| compound | symmetry | system | method | remark | result |
|---|---|---|---|---|---|
| gas-phase ion-pair formation e⁻ + Rh(Me-amd)(cod) → Rh(Me-amd)⁻ + cod⁺ + e⁻ | - | Me-amd: N,N'-dimethylacetamidinato, cod: 1,5-cyclooctadiene | PBE0-D3(BJ)//ωB97X-D3(BJ) | not checked against measurements; a ground state's spin is unsure | thermochemical threshold energy at 0 K 11.72 eV |
| zinc blende SiGe | No. 216 | defect pair of B incorporated on the Si sublattice and a Si vacancy defect (B_Si–v_Si), an ordered alloy, charge -1, spin 1, about Cs symmetry, nucleus: Ge with 3 Si at 2.42 Å, with the most spin | r2SCAN on HSE06 geometries | - | net spin on the atom (in its Voronoi cell) 0.311 electrons |
| 4H-SiC | P63mc | P on Si's site next to interstitial H, on the quasi-cubic site of Si, net spin 0 μB at charge +2 and 1 μB at charge +1, in a metastable form at charge +1 | r2SCAN meta-GGA | one charge is never the lowest (negative U); it has rearranged away from the named sites; the pair isn't bound at some charges; this method missed its lab check | transition level above valence band (+2/+1) 1.74 eV; transition level below conduction band (+2/+1) 0.87 eV |
| (Sc, Mo) co-doped monoclinic ZrO2 (P21/c) with 6.25% Sc and 3.12% Mo on the cation sites | - | stress-free, one quasi-random Zr29Sc2MoO64 cell | r2SCAN+rVV10 | - | effective coordination number of Sc 6.4; mean bond length of Sc 2.146 Å; effective coordination number of Zr 6.7; mean bond length of Zr 2.139 Å; effective coordination number of Mo 5.9; mean bond length of Mo 1.951 Å |
| layer of adsorbed COD on the Pt(111) slab | - | 1.69 nm² cell, cod: 1,5-cyclooctadiene | r2SCAN+rVV10//rev-vdW-DF2 | not checked against measurements; at best metastable in rev-vdW-DF2; a forced packing, past saturation | mean adsorption energy per adsorbate (negative if bound) (4.7 per nm²) -0.02 eV |
| reaction Ru(cymene)(chd)(g) + 5 HCHO(g) → Ru(s) + 8 C2H2(g) + 5 CO(g) + 8 H2(g) | - | chd: 1,3-cyclohexadiene, cymene: p-cymene | CCSD(T) with measured sublimation enthalpies | - | reaction enthalpy at 298 K 17.72 eV |
| gaseous AlBr2 | - | name: aluminium dibromide | ωB97M-V//ωB97X-D3(BJ) | - | adiabatic ionization energy 7.49 eV |
| wurtzite-structure AlN containing 16.7 at.% magnesium and 16.7 at.% titanium relative to total cations | - | (0001) film at +3% biaxial strain, one quasi-random Al32Mg8Ti8N48 cell | r2SCAN+rVV10 | the same calculation in HSE06 missed its lab check | calculated band gap (counting any defect levels) 1.74 eV |
| clean GaP(001)-2×4 with mixed dimers | - | reaction P2(g) → P2* (adsorption of a growth species), 2.36 nm² cell | HSE06-D3(BJ)//r2SCAN+rVV10 | not checked against measurements; a bond of the slab itself opens | adsorption energy (negative if bound) -3.82 eV |
| SiO2 (amorphous, 4.1 surface OH per nm²) | - | O atom (in C4H10AlO; bonded to C and Al; accepting an H bond from O) of reacted AlMe2(OiPr) (split into C4H10AlO (on O) and CH3 (on Si)), coverage 0.69 per nm² | HSE06 ΔSCF on r2SCAN+rVV10 geometries | its lab check passed, but had no case like this; one small patch, and a learned potential made the glass; the surface is metastable, as it has a lower form; other products may be lower | core-level O 1s binding energy (from the vacuum level of the adsorbate-free surface, calibrated to one measured line) 537.41 eV; core-level O 1s binding-energy shift (relative to the substrate's own line) -0.76 eV |
| In-doped ZnO (P63mc, 2.78% of Zn sites substituted, 1.2×10²¹ cm⁻³) | - | periodic array of neutral dopants, at the undoped r2SCAN lattice, no spin-orbit coupling | HSE06 on r2SCAN geometries | not checked against measurements | Fermi level above the conduction band edge (undoped host with as many electrons in jellium) 1.214 eV |
| c-Si | - | substitutional Sn (Sn_Si), neutral, 1e20 defects/cm³, 300 K, relaxation-time approximation | r2SCAN + T-matrix and Boltzmann transport | this method missed its lab check | phonon frequency (below which 50% of the heat is carried) 1.7 THz; phonon mean free path (below which 50% of the heat is carried) 580 nm |
| gas-phase reaction Rh(acac)(cod) → Rh(acac) + cod | - | acac: acetylacetonate, cod: 1,5-cyclooctadiene | a collision-limit estimate on r2SCAN-D4//PBE0-D3(BJ) with Lindemann falloff | not checked against measurements; a ground state's spin is unsure | log10 of an upper bound on the rate constant in s⁻¹ (300 °C, in 100 Pa of N2) -15.4 |
| TaP | I41md | free-standing 0.49 nm diameter [100] nanowire, 4 atoms per repeat, as Ta2P2, 300 K, current along the wire | RPBE on rescaled r2SCAN geometries | not checked against measurements; gapped, so only thermal carriers conduct and the value is very unsure | ballistic conductance 0.150 G₀; ballistic conductance per cross-sectional area 0.0606 ×10¹⁵ S/m²; ratio to the bulk's ballistic conductance per area 1.20; ratio to the bulk's conductivity (at the same constant relaxation time) 0.391 |
| amorphous mixed oxide of indium, gallium and zinc in the atomic proportions 3:1:2 | - | In atom (bonded to 5 O at 2.02 to 2.24 Å), defect-free, quenched sample 4 | HSE06 on r2SCAN geometries | such values missed their lab check, which had only other elements; a learned potential made the glass | quadrupole coupling C_Q of ¹¹⁵In -113 MHz |
| amorphous mixed oxide of indium, gallium and zinc in the atomic proportions 3:2:1 | - | O atom (bonded to 2 In, 1 Ga and 1 Zn; to 1 In, 1 Ga and 1 Zn without the defect; 3.07 Å from the defect) at interstitial H (charge -1; as a hydroxyl; nearest metals Zn at 2.6 Å, Ga at 2.6 Å, In at 2.8 Å, Ga at 2.9 Å and Zn at 3.3 Å) | r2SCAN meta-GGA | not checked against measurements; a learned potential made the glass; metals trap two of the electrons, and in HSE06 such forms are almost never as stable as charge +1; includes a lasting rearrangement of the glass; without the cell's charged background, about 0.2 eV higher per unit of positive charge; with the core hole its sign may differ | initial-state O 1s binding-energy shift (relative to its element's mean in the defect-free film) -0.06 eV; initial-state O 1s binding-energy shift (relative to the same atom without the defect) 0.06 eV |